Simulation summary

VRu6Ga5 in Immm by r²SCAN → ⟨ε2^inter⟩ (800–2500 nm) 32
Ag3IrI2F6 in C2/m by r²SCAN → magnetic moment per atom 0.00 μ_B/atom
La2AgAuGe2 in P-6m2 by r²SCAN → real permittivity ε′ at 633 nm 1.0, ε2 at 633 nm 15
Y3Ag2Zn9 in Immm by r²SCAN → Drude plasma energy ħΩ_p 3.88 eV, root-mean-square Fermi velocity 4.98 ×10⁵ m/s, figure of merit ρ0λ 18.2 ×10⁻¹⁶ Ω m², smallest intraband plasma frequency 3.28 eV, largest intraband plasma frequency 4.64 eV, figure of merit ρλ along the optimal transport axis 13.7 ×10⁻¹⁶ Ω m²
LaYAu2 in P4/mmm by r²SCAN → density of states at the Fermi energy 0.59 per eV per atom
Hg3PI3 in Pm by r²SCAN+rVV10 → electron effective mass m* 0.15 m_0
Fr2NaScF6 in Fm-3m by r²SCAN → hull distance 0.0 meV atom⁻¹, theoretical density 5.80 g/cm3, heat of formation with spin-orbit effects included -3.534 eV/atom
CaAgZn in C2/m by r²SCAN → nearest-neighbour spacing d(Zn–Zn) 2.58 angstrom, shortest Ag–Zn bond length 2.65 angstrom, shortest Ca–Ag bond length 3.17 angstrom
BaSnN2 in I-42d by r²SCAN + SOC → spin splitting ΔEVB 7 meV, conduction-electron spin splitting 0.00 meV
Fr2RbPbF6 in Fm-3m by r²SCAN → principal EFG component Vzz at the Fr site 0.029 ×10²¹ V/m², Fr-site field-gradient asymmetry parameter 0.00, principal EFG component Vzz at the Rb site 0.097 ×10²¹ V/m², Rb-site field-gradient asymmetry parameter 0.00, abs(CQ) for Rb 0.312 MHz, position of the highest-frequency peak in the rubidium NQR spectrum 0.156 MHz
NaMgSnCl6 in P-31c by r²SCAN+rVV10 → electron effective mass m* 1.60 m_0
Eu2BN2Cl in R-3m by r²SCAN → mean atoms-in-molecules (AIM) charge on Eu 1.54 e, mean atoms-in-molecules (AIM) charge on B 2.12 e, mean atoms-in-molecules (AIM) charge on N -2.17 e, mean atoms-in-molecules (AIM) charge on Cl -0.86 e
Rb4H2S in I41/amd by r²SCAN+rVV10 shifted to the HSE06 gap → ordinary-ray index of refraction at a wavelength of 589 nm 1.77, refractive index n in the crystallographic c direction at λ = 589 nm 1.72
Cs3RbNa2As2 in P3m1 by r²SCAN+rVV10 → number of 5p electrons per cesium atom in filled states 5.9, centroid of the occupied Cs 5p PDOS (E_VBM = 0) -9.59 eV, number of 4p electrons per rubidium atom in filled states 6.0, centroid of the occupied Rb 4p PDOS (E_VBM = 0) -12.27 eV, number of 4s electrons per arsenic atom in filled states 1.8, centroid of the occupied As 4s PDOS (E_VBM = 0) -8.39 eV
Na2Hf(OH)6 in R-3 by r²SCAN → r2SCAN gap without SOC 5.40 eV
Ti4MoN4 in I4/m by r²SCAN → optical absorption per unit volume of a small spherical particle in water between 400 and 700 nm 15 μm²/μm³, optical absorption per unit volume of a small spherical particle in water between 700 and 1350 nm 3.7 μm²/μm³